Calculated properties

Ra2Sn(111) (Fm-3m) (19.6 Å thin film) was studied in r2SCAN+SOC, where its electron affinity equals 1.88 eV.

A two-dimensional crystal of h-BN (3-layer stack) was studied in HSE06, where its electron affinity equals 0.91 eV. Experiment gives BN (cubic, F-43m) an electron affinity of -0.3 eV.

InAl2NP2(100) (I-4m2) (5.6 Å thin film) was studied in HSE06, where its electron affinity equals 4.30 eV.

A film, in (111) orientation, of Cs2MnBr6 (~12 Å thick, indexed on the ordered crystal's axes, outermost Cs replaced by Tl) was studied in LDA, where its electron affinity equals 5.81 eV.

The (010) surface of InGaAl3Sb5 (Cm) (8.8 Å film) was studied in r²SCAN, where its electron affinity equals 3.97 eV.

Within HSE06+D3, a two-dimensional crystal of AsSeCl (P2_1/m) (2-layer stack) is found to have an electron affinity of 4.75 eV.

A (100) film of K2NaNbSe4 (about 12 Å thick (on the ordered crystal's own axes)) was studied in TM, where its electron affinity equals 3.92 eV.

Within PBEsol, a Hf dopant on a Zr site (HfZr) in a sheet of ZrSe2I2 (with 16.7% hafnium) is found to have an electron affinity of 4.45 eV.